Calculated properties

Calculations on HfVO4 (P21) (no spin) with PBE+U (remark: doubtful: it includes the strain energy of another functional's geometry) yield an energy difference E − E<sub>FM</sub> (reference initialized as FM) of 1005 meV per V atom.